C12H12Br2Cl2CuN2 (P-1), ε_biax = +1.5% in the (001) plane by r2SCAN+D3(BJ) => magnetic moment 0.0 μB/atom